## B2 nickel monoaluminide [Pm-3m, cubic], +4.5% shear strain between [001] and [110]
optB88-vdW results
softest optical mode frequency at q = 0 (negative if unstable): 249.5 1/cm

## ZrNbN2 [P4/mmm, tetragonal], +2.25% shear strain between [110] and [001]
optB88-vdW results
remark: without LO-TO splitting
ω_max(Γ): 500 1/cm

## Sr2Ca2Zn2BiAs3 [Cm, monoclinic]
GGA-PBEsol results
remark: doubtful: the gap is so narrow that the bands may be inverted
conduction-band effective mass: 0.29 m_0

## Co3GaAl2 [P4/mmm, tetragonal]
HSEsol results
electronic DOS in a window of about ±0.2 eV centered on the Fermi energy: 0.224 states/eV per atom
G_VRH: 144.6 GPa
VRH Young's modulus: 355.4 GPa
elastic constant C11: 383.9 GPa
elastic constant C12: 135.0 GPa
elastic constant C13: 136.7 GPa

## NbPdGa [P-6m2]
SG4 results
atomic volume: 15 Å³/atom

## CaZrHf2O7 [C2, monoclinic], +2% biaxial strain in the (001) plane, other dimensions held
HSE06+BSE results
binding energy of the lowest Q = 0 exciton: 0.963 eV
lowest optically allowed excitonic transition energy: 5.261 eV
n_BSE(589 nm): 2.010

## BaTiN2 [P4/nmm]
GGA-PBEsol results
remark: doubtful
ε_s: 41

## Hg4STe3 [Cm]
Stillinger-Weber (force field) results
atomic volume: 31 Å³/atom

## FeRuIr6 [Cmmm]
AM05 results
remark: not the ground state
total magnetic moment per atom: 0.3 μB per atom

## LaIBr2 [Cmc21, orthorhombic], -1% uniaxial strain along [100]
r2SCAN+D3(BJ) results
distance from iodine to the furthest atom in its first coordination sphere: 3.390 angstrom
mean transverse normal strain: 0.323 %

## TiNbZn2 [P4/mmm, tetragonal]
GGA-PBEsol results
atomic volume: 15 Å³/atom

## Co2SbAsS2 [P21, monoclinic], +3% uniaxial strain along [001]
GGA-PBEsol results
remark: without LO-TO splitting
ω_max(Γ): 378 1/cm